Calculations on the reaction Rh(CH2CHCH2)(CO)2(g) + 6 HCOOH(g) → Rh(s) + 11 CO(g) + 11/2 H2(g) + 3 H2O(g) with ωB97M-V with measured sublimation enthalpies (remark: this method missed its lab check) yield a 298 K reaction enthalpy of 5.57 eV.
With r2SCAN+rVV10, we obtain for the reaction O-H* + Ru(dmbd)(CO)3 → O-Ru(CO)3(dmbd·H)* (Ru(dmbd)(CO)3 = tricarbonyl(2,3-dimethylbutadiene)ruthenium) at a full inhibitor layer of (dimethylamino)trimethylsilane (bound by SiMe3(NMe2) + H* → SiC3H9* + C2H7N; 2.8 per nm²) on amorphous SiO2 with 4.1 OH per nm² (1.45 nm² cell) (remark: not checked against measurements; a higher saddle may lie on the way; one patch of a glass that a learned potential made; the slab has a lower form) a transition-state energy referenced to the reactants at infinite separation of 3.03 eV and a surface reaction barrier starting from the adsorbed state of 3.59 eV.
With B2GP-PLYP-D3(BJ)//ωB97X-D3(BJ), we obtain for the electron-attachment-induced cleavage of vapor-phase AsF2Cl into neutral AsF2 and the atomic chlorine anion (remark: not checked against measurements) a thermodynamic threshold energy at 0 K of -0.10 eV.
With r2SCAN+rVV10, we obtain for a 2-atom Pt cluster on TiN(111) terminated by a complete O layer at the positions of the next N layer (energetically best arrangement flat on the substrate) (remark: an idealized termination) a shortest intracluster Pt–Pt distance of 2.45 Å, a shortest distance to a surface O atom of 1.95 Å, a cluster net charge from Bader analysis of 0.21 e, a Σm_Hirshfeld over the cluster atoms (spin only) of 0.0 μ_B and an adhesion energy relative to the free cluster frozen in its supported geometry (positive = bound) of 1.74 eV.
Calculations on AlN(10-10), with one OH on each top Al and one H on each top N, after replacing 1.1 OH per nm² by Cl (cell area 0.93 nm²) with r2SCAN+rVV10 (remark: from a provisional projection; the starting surface has a lower form) yield a ⟨ICOHP⟩ of intact Al–N back bonds, before modification, surface Al sites taking up 1 added Cl of -5.43 eV and a mean ICOHP of the intact Al–N back bonds after modification, for surface Al bonded to 1 added Cl of -5.47 eV.
With RPBE on rescaled r2SCAN geometries, we obtain for a free-standing 2.96 nm thick (101) film of MoSi2 [I4/mmm] (30 atomic layers, both faces Si-terminated and cut 0.99 Å above the next Mo layer) (remark: this method missed its lab check on elements' work functions) a Φ of 4.90 eV.
With PBEsol (partly with r2SCAN force constants) + T-matrix, we obtain for the Cd_C defect in beta-CSi (in the q = +4 charge state) (remark: not checked against measurements; the defect's scattering is probably a little low; a weak resonance can come from the cell's size; from a small supercell, whose images affect the defect strongly) a phonon frequency at the scattering resonance of 1.6 THz.
With rev-vdW-DF2, we obtain for CH3C(CH)(CH3)NH2* → CH3C(C)(CH3)NH2* + H* on Ir(111) a breaking C-H bond distance at the TS of 1.50 Å, an imaginary frequency of the transition state (magnitude, rigid slab) of 743 1/cm, a Q_ads^TS (Bader, net) of -0.10 e and a ZPVE correction to the forward barrier height of -0.16 eV.
Calculations on an F atom (bonded to Hf of the surface) of reacted ClF3 (split into ClF (with no bond to the surface) and 2 × F (on Hf)) on amorphous HfO2 with 6.7 OH groups/nm² (0.84 nm⁻² coverage) with r2SCAN ΔSCF on r2SCAN+rVV10 geometries (remark: its lab check passed, but had no case like this; one small patch, and a learned potential made the glass; other products may be lower) yield a F 1s BE (vs. E_vac of the adsorbate-free surface, one-point calibration to experiment) of 688.22 eV.
With RPBE on r2SCAN+rVV10 geometries, we obtain for one Li atom on free-standing monolayer 1H-MoS2 with one S vacancy in the upper face (remark: the same calculation in r2SCAN+rVV10 missed its lab check) a binding energy at the global-minimum site with respect to the free atom, positive if bound of 2.30 eV, an ETS (through-sheet penetration, free atom = 0) of 2.76 eV, an energy relative to an adatom on the pristine sheet at its deepest site of -0.89 eV and a saddle-point energy for permeation through the sheet, relative to an adatom on the pristine sheet of 4.16 eV.
Calculations on the gas-phase dissociation Ti(NH2)(NMe2)2 → Ti(NMe2)2 + NH2 with r2SCAN-D4//ωB97X-D3(BJ) (remark: not checked against measurements) yield a 0 K bond dissociation energy of 3.97 eV.
With r2SCAN meta-GGA, we obtain for an isolated 1.76 nm thick (11-20) slab of Ru [P63/mmc] (thickness of 13 atomic planes) (remark: not checked against measurements; magnetic here, unlike the bulk, perhaps spuriously) an energy per atom relative to the bulk crystal at 0 K of 0.342 eV per atom and a (E − E_bulk)/A at 0 K (A the nominal surface area) of 3.56 J/m².